HSE06 predicts that a 2D sheet of GeAs has a theoretical bandgap of 2.09 eV.
LDA gives MgCdCl4 (C2/m) a theoretical bandgap of 3.60 eV.
PBE gives LaYB4C4 (P4/m) a theoretical bandgap of 0.00 eV.
HSE06@PBE predicts that a (0001) thin film of Si3N4 (thickness of about 7 Å, with substitution of the outermost N by P) has a theoretical bandgap of 2.81 eV.
PBE0@PBE gives the corundum-type In2S3 (0001) surface (5.9-Å-thick slab) a theoretical bandgap of 2.98 eV. Experimentally, bulk In2S3 (β, I41/amd) has a band gap of 2.1 eV (indirect).
HSE03 predicts that CdBiS2Br (C2/m) has a theoretical bandgap of 2.36 eV.
HSE06 gives the Ge (111) surface (16.6-Å-thick slab passivated with hydrogen) a theoretical bandgap of 0.84 eV.
PBE+D3(BJ) gives Cd3SeTe2 (I-4m2) a theoretical bandgap of 0.62 eV.
PBE predicts that a 2D sheet of Bi6Se2STe6 has a theoretical bandgap of 0.96 eV.
PBEsol gives CoAgCu2 (P3m1) a theoretical bandgap of 0.00 eV.
r²SCAN gives NaAg3I4 (P-43m) a theoretical bandgap of 2.27 eV.
PBEsol+D3 gives the Cu (111) surface (10.5-Å-thick slab) a theoretical bandgap of 0.00 eV. In the lab, bulk Cu (Fm-3m) shows a band gap of 0 eV (a metal, no gap).
LDA predicts that the D0a MoNi3 (100) surface (6.2-Å-thick slab) has a theoretical bandgap of 0.00 eV.
HSE06@PBE predicts that the (100) surface of BaCdSbF (P4/nmm) (6.8 Å film) has a theoretical bandgap of 0.92 eV.
AM05 predicts that YScN2 (P4/mmm) has a theoretical bandgap of 0.00 eV.
optB88-vdW gives ZrHfTi2O8 (P-1) a theoretical bandgap of 2.10 eV.